Computed values

monoclinic HfO2 (P21/c), Cu_i–Sn_Hf center, charge +2, spin 1/2, about C1 symmetry, nucleus: Hf with 7 O at 2.04 to 2.23 Å and 1 Cu at 2.56 Å, 2.56 Å from the atom with the most spin by hybrid DFT (HSE06) (remark: hardly checked against measurements for such a metal; the isotropic part lacks core polarization) => principal ¹⁷⁷Hf hyperfine value (smallest in size) -4.91 MHz, principal ¹⁷⁷Hf hyperfine value (middle in size) -5.27 MHz, principal ¹⁷⁷Hf hyperfine value (largest in size) -6.02 MHz
Cd-alloyed SrZrO3 perovskite with 1 Cd on the Sr sublattice per 8 formula units, stress-free, space group Pm, pseudocubic axes a ≤ b ≤ c by DFT (PBEsol) (remark: not checked against measurements; includes local shifts around the defects) => mean polar displacement of Zr along a 0.016 Å, mean polar displacement of Zr along b 0.004 Å, mean polar displacement of Zr along c 0.000 Å
decomposition of SiHCl3* to SiCl3* + H* over silicon-terminated NiSi2(111) with preadsorbed chlorine (8.7 atoms/nm²), 1.15 nm² cell by RPBE//rev-vdW-DF2 (remark: the surface itself rearranges; the barrier may be too high, as the path starts above the reactants' lowest state; the layer rearranges into a higher form than its reference, and a lower one may exist; the reactant is unbound in this method, so this means little) => activation barrier from the adsorbed reactant 3.63 eV
H elimination from adsorbed Si3H8 to adsorbed SiH3SiHSiH3 on Si-terminated PtSi(011) (lattice axes b < a < c) carrying 5.1 F/nm², 1.58 nm² cell by harmonic transition-state theory on RPBE//rev-vdW-DF2 (remark: any barrier to entering the layer is left out) => log10 of the reaction probability per collision from the gas (300 °C, if the layer doesn't block it) -15.6
reaction Al(CH3CH(CH2)CH3)3(g) + Ru(C6H6)(chd)(g) → RuAl(s) + 2 C6H6(g) + 3 CH3C(CH2)CH3(g) + 5/2 H2(g), chd: 1,3-cyclohexadiene by ωB97M(2) with measured sublimation enthalpies and rev-vdW-DF2's formation energy of the solid (remark: the same calculation in ωB97M-V missed its lab check) => reaction enthalpy at 298 K 0.33 eV
amorphous indium-gallium oxide (2:1 In:Ga), nearest metal to an H on metal at interstitial H (charge -1) by r²SCAN ΔSCF (remark: not checked against measurements; a learned potential made the glass; without the cell's charged background, about 0.2 eV higher per unit of positive charge; some sites include a lasting rearrangement of the glass; most sites probably have a lower form) => core-level In 3d binding-energy shift (relative to its element's mean in the defect-free film, mean over 21 sites where that is In) -0.15 eV, core-level In 3d binding-energy shift (relative to its element's mean in the defect-free film, lowest of 21 sites where that is In) -0.68 eV, core-level In 3d binding-energy shift (relative to its element's mean in the defect-free film, highest of 21 sites where that is In) 0.46 eV, core-level In 3d binding-energy shift (relative to its element's mean in the defect-free film, mean over the 4 sites where it's bonded to 4 O and 1 H) -0.08 eV, core-level In 3d binding-energy shift (relative to its element's mean in the defect-free film, mean over the 14 sites where it's bonded to 5 O and 1 H) -0.20 eV, core-level In 3d binding-energy shift (relative to its element's mean in the defect-free film, mean over the 3 sites where it's bonded to 6 O and 1 H) 0.01 eV
gaseous ZrF4(NMe3), name: tetrafluoro(trimethylamine)zirconium by G0W0@ωB97X-D3(BJ)//ωB97X-D3(BJ) (remark: not checked against measurements) => binding energy of occupied level 7 (counted from the highest, with levels of like energy grouped) 14.8 eV, binding energy of occupied level 8 (counted from the highest, with levels of like energy grouped) 14.9 eV, binding energy of occupied level 9 (counted from the highest, with levels of like energy grouped) 15.3 eV, binding energy of occupied level 10 (counted from the highest, with levels of like energy grouped) 15.5 eV, binding energy of occupied level 11 (counted from the highest, with levels of like energy grouped) 15.6 eV, binding energy of occupied level 12 (counted from the highest, with levels of like energy grouped) 17.1 eV
amorphous multicomponent oxide with In, Ga and Zn cations in a mole ratio of 10:1:1, O atom (bonded to 4 In; 3.34 Å from the defect) at interstitial H (charge -1; as a hydroxyl; nearest metals In at 2.6 Å, In at 2.6 Å, In at 2.8 Å, In at 2.9 Å and Zn at 2.9 Å) by HSE06 on r²SCAN geometries (remark: such values missed their lab check; a learned potential made the glass; metals trap two of the electrons, and in HSE06 such forms are almost never as stable as charge +1; includes a lasting rearrangement of the glass) => quadrupole coupling C_Q of ¹⁷O 3.15 MHz
ordered Hf0.5Zr0.5O2 (Pc), V_O–Ga_Hf center, polar orthorhombic phase, Hf and Zr in alternate (001) planes, charge 0, spin 1/2, on the O site with 2 Hf and 1 Zr at a mean 2.11 Å, about C1 symmetry, nucleus: O with 1 Ga at 1.99 Å and 2 Zr at 2.01 to 2.13 Å, 1.99 Å from the atom with the most spin by DD-PBE0 on HSE06 geometries (remark: this charge is never the stable one) => isotropic ¹⁷O hyperfine coupling a -28.8 MHz, axial ¹⁷O hyperfine coupling b (A∥ = a + 2b) -6.23 MHz, quadrupole coupling eQVzz/h of ¹⁷O -2.48 MHz, net spin on the atom (in its Voronoi cell) 0.044 electrons
cluster of 4 Sn atoms on a single layer of 1T-PtSe2, unreacted with the surface by DFT (PBEsol) (remark: the same calculation in r2SCAN+rVV10 missed its lab check) => energy of the heaped or upright form less the flat-lying form 0.16 eV
PbZrO3 (Pbam), Fe on Zr's site by r²SCAN with HSE06 band edges (remark: less sure for a partly filled d or f shell; the host's gap is unsure; this method missed its lab check) => transition level above valence band (+3/+1) 0.48 eV, transition level below conduction band (+3/+1) 3.37 eV, transition level above valence band (-1/-2) 2.79 eV, transition level below conduction band (-1/-2) 1.07 eV
clean GaN(11-20) surface, reaction C3H8(g) → CH(CH3)2* + H* (dissociative adsorption; CH(CH3)2 goes to the Ga atom and H to the N atom) at two bonded surface atoms (bare Ga and bare N), 1.14 nm² cell by transition-state theory on RPBE//r²SCAN+rVV10 (remark: r2SCAN+rVV10 missed its lab check on barriers; a lower path may exist) => log10 of the rate of crossing the barrier in s⁻¹ (from the gas at 1 Torr, per free site, 700 °C) -7.8, log10 of the rate of crossing the barrier in s⁻¹ (from the gas at 1 Torr, per free site, 900 °C) -6.0, log10 of the rate of crossing the barrier in s⁻¹ (from the gas at 1 Torr, per free site, 1100 °C) -4.7
zincblende AlSb, point defect Fe_Al, neutral, 5 unpaired electrons by PBEsol (partly with r²SCAN force constants) + T-matrix and Boltzmann transport (remark: the same calculation in r2SCAN missed its lab check; leaves out scattering by the defect's spin or reorientation) => threshold defect concentration (lowering the lattice thermal conductivity at 300 K by 10%) 1.8e+19 cm⁻³, threshold defect concentration (lowering the lattice thermal conductivity at 300 K by 50%) 2.4e+20 cm⁻³
alpha-Al2O3 (R-3c), Zn_Al–C_Al center, charge +3, spin 3/2, about C3 symmetry, nucleus: O with 3 Al at 1.86 to 1.94 Å, with the most spin, mean of 3 alike by PBEsol on HSE06 geometries (remark: a state with opposed spins is lower; the ground state is unsure) => isotropic ¹⁷O hyperfine coupling a -8.16 MHz, axial ¹⁷O hyperfine coupling b (A∥ = a + 2b) -31.1 MHz, quadrupole coupling eQVzz/h of ¹⁷O -9.31 MHz, net spin on the atom (in its Voronoi cell) 0.608 electrons
Si(001)–SiO2 interface, Si atom (bonded to 1 P at 2.29 Å and 3 Si at 2.34 to 2.41 Å; bonded to the added P; 1.9 Å into the Si from the interface) at a Si dangling bond (backed by three Si, a model of the Pb1 centre) with P in place of the Si (charge 0; 0.6 Å into the Si from the interface) in a stack by r²SCAN ΔSCF on HSE06 geometries (remark: atoms' shifts narrowly missed their lab check; one small model of the interface; the frozen core made Si's shifts 12% too large in test molecules) => core-level Si 2p binding-energy shift (relative to the same atom without the defect) 0.37 eV
amorphous In-Ga-Zn oxide (In:Ga:Zn = 1:4:1), O atom (bonded to 1 In, 1 Ga and 2 Zn at 1.81 to 2.27 Å), defect-free, quenched sample 4 by r²SCAN with semicore states (remark: such values missed their lab check; a learned potential made the glass) => quadrupole coupling C_Q of ¹⁷O 3.84 MHz
chlorinated rutile TiO2(110), with 2.6 terminal Cl and 2.6 bridging Cl per nm², Br atom (bonded to Ti of the surface; accepting an H bond from O) of reacted HBr (split into Br (on Ti) and H (on O)), coverage 0.87 per nm² by r²SCAN ΔSCF on r²SCAN+rVV10 geometries (remark: its lab check passed, but had no case like this; other products may be lower) => core-level Br 3d5/2 binding energy (from the vacuum level of the adsorbate-free surface, calibrated to one measured line) 74.41 eV
amorphous InGaZnO4 surface model (OH coverage = 6.9 nm⁻²), band of the umbrella of CH3 bonded to C (mixed with the bend of CH bonded to two C and O; 2 modes per cell) at the reacting site after the step O-AlMe(OiPr)* + H2O → O-Al(OH)(OiPr)* + CH4 (earlier: AlMe2(OiPr) monomer binds at O-H and loses Me as CH4), 1.2 nm² cell by rev-vdW-DF2 (remark: not checked against measurements; one small patch, and a learned potential made the glass; the product may have lower forms) => infrared intensity (per cell, field normal to the surface) 5.2 km/mol
clean Ru(0001), Ru atom (bonded to 5 O, and to 2 Ru of the surface) of intact adsorbed Ru(acac)3, coverage 0.63 per nm² by r²SCAN+rVV10 (remark: partly dissociated, with a bond stretched by over 18%) => shortest bond length Ru-O 1.98 Å, longest bond length Ru-O 2.12 Å, shortest bond length Ru-Ru (to the surface) 2.62 Å, longest bond length Ru-Ru (to the surface) 2.63 Å, height above the adsorbate-free surface's top heavy atom 2.2 Å
gas-phase reaction Hf(N(CH3)2)3Cp + Si(NH2)4 → Hf(N(CH3)2)2(NH2)Cp + Si(NH2)3(N(CH3)2), second reactant: a molecular model of an amino group; surface modeled: silicon nitride by r²SCAN-D4//ωB97X-D3(BJ) (remark: not checked against measurements) => reaction enthalpy at 298 K 3.0 kJ/mol
interstitial O near the interface of amorphous HfO2 on amorphous InGa3Zn2O8, 5.9 Å into the amorphous InGa3Zn2O8 from interface 1, bonded to 1 Ga + 1 O + 1 Zn at charge 0, bonded to 3 Ga at charge -2 by HISS (remark: one site in one model; shallow levels aren't counted; includes a wider rearrangement of the stack; its depth differs with its charge) => stable charge with the Fermi level at the VBM of amorphous InGa3Zn2O8 0.00 e, stable charge with the Fermi level at the CBM of amorphous InGa3Zn2O8 -2 e
gas-phase HfH2(CH3O)2···BH3 adduct formed prior to ligand exchange to HfH3(CH3O) and BH2OCH3, singlet by ωB97X-D3(BJ) => Hf-O distance (bond that the reaction breaks) 1.91 Å, Hf-O Mayer bond order (bond that the reaction breaks) 1.10, B-H distance (bond that the reaction breaks) 1.26 Å, B-H Mayer bond order (bond that the reaction breaks) 0.67, Hf-H distance (bond that the reaction forms) 2.11 Å, Hf-H Mayer bond order (bond that the reaction forms) 0.29
Nb substituting for one Si atom at a depth of 1.9 Å in Si-terminated NbSi2(10-12) by rev-vdW-DF2 (remark: this method missed its lab check on pure metals) => substitution energy (Nb taken from solid Nb, Si returned to solid Si) 1.66 eV, segregation energy (from the like site 4.1 Å deep, negative if this site is favored) -0.20 eV
tetragonal Ta4N5 (I4/m), interstitial carbon (C_i) diffusion, on the way C takes a site of N and pushes that atom out, at the highest saddle for diffusion along [001], C next to 1 N by DFT (r2SCAN) => Bader charge of C -0.25 e, Bader volume of C 8.7 Å³
gas-phase reaction SnH(CH3)3 + H2 → SnH2(CH3)2 + CH4 by ωB97X-D3(BJ) => Sn-C distance (reacting bond in the first reactant) 2.13 Å, Sn-C Mayer bond order (reacting bond in the first reactant) 1.03, Hirshfeld charge on the Sn in the first reactant 0.47 e, H-H distance (reacting bond in the second reactant) 0.76 Å, H-H Mayer bond order (reacting bond in the second reactant) 1.00
substrate-free ZrO2 film with a thickness of 6 cation layers, cut parallel to the (100) plane of the polar Pca21 crystal, polar axis c, 1×2 cell, bare, doped with 1 La for Zr and 1 F for O per 51 Å² cell, dopants in the second cation layer by r²SCAN+rVV10 (remark: not checked against measurements) => mean change on doping in the bond vectors of cation layer 1 (counted from the face near the dopants) 0.57 Å, mean change on doping in the bond vectors of cation layer 2 (counted from the face near the dopants) 0.30 Å, mean change on doping in the bond vectors of cation layer 3 (counted from the face near the dopants) 0.11 Å, mean change on doping in the bond vectors of cation layer 4 (counted from the face near the dopants) 0.03 Å, mean change on doping in the bond vectors of cation layer 5 (counted from the face near the dopants) 0.01 Å, mean change on doping in the bond vectors of cation layer 6 (counted from the face near the dopants) 0.01 Å
Ir(CH2CHCHCH2)Cp adsorbed on Ir(111) precovered with 5.6 NH per nm², 1.61 nm² cell by optB88-vdW//rev-vdW-DF2 (remark: the same calculation in rev-vdW-DF2 missed its lab check on clean surfaces; the layer has a lower arrangement that the search missed; the search may have missed a lower arrangement of the layer) => formation energy (against Ir(CH2CHCHCH2)Cp(g)) -1.05 eV
(Te_S–V_S) pair, both in one S plane, in free-standing trigonal-prismatic (2H) monolayer MoS2 by r²SCAN+rVV10 (remark: not checked against measurements) => formation energy when neutral (from solid Te and α-S) 4.05 eV
amorphous In-Ga-Zn oxide (In:Ga:Zn = 2:1:3), O atom (bonded to 1 In, 1 Ga and 1 Zn at 1.84 to 2.12 Å), defect-free, quenched sample 7 by LAK on r²SCAN geometries (remark: such values missed their lab check; a learned potential made the glass) => quadrupole coupling C_Q of ¹⁷O 4.43 MHz
MgO (Fm-3m), Na on Mg's site next to Na on Mg's site, charge -1, spin 1/2, about C2v symmetry, nucleus: O with 4 Mg at 2.00 to 2.07 Å and 2 Na at 2.21 Å, 3.37 Å from the atom with the most spin by hybrid DFT (HSE06) (remark: HSE06, which gave the structure, may spread the hole too far) => isotropic ¹⁷O hyperfine coupling a -2.27 MHz, axial ¹⁷O hyperfine coupling b (A∥ = a + 2b) -4.87 MHz, quadrupole coupling eQVzz/h of ¹⁷O -0.90 MHz, field-gradient asymmetry η 0.73, net spin on the atom (in its Voronoi cell) 0.029 electrons, net s spin on the atom (in its PAW sphere) 0.001 electrons
single bromine atom on a pristine suspended single-layer 1H-WS2 membrane by transition-state theory on r²SCAN+rVV10 (remark: not checked against measurements; bonds of the sheet break open; new bonds form within the sheet; the atom probably desorbs more easily than it passes; rough, by a factor of ten or more; no tunnelling) => log10 of the rate of crossing the barrier through the sheet in s⁻¹ (from where it lands, 25 °C) -155.4, log10 of the prefactor for crossing the barrier through the sheet in s⁻¹ (from where it lands, 25 °C) 10.9, log10 of the rate of crossing the barrier through the sheet in s⁻¹ (from where it lands, 400 °C) -62.7, log10 of the prefactor for crossing the barrier through the sheet in s⁻¹ (from where it lands, 400 °C) 11.0
ZrO2 (polar orthorhombic, No. 29) doped with Zn and W on 3.12% and 3.12% of the cation sites respectively, stress-free, one quasi-random Zr30ZnWO64 cell, uniform polarization reversal with the polar and spacer layers swapping roles by DFT (PBEsol) (remark: not checked against measurements; another path to the same state is lower) => switching barrier 85.8 meV per formula unit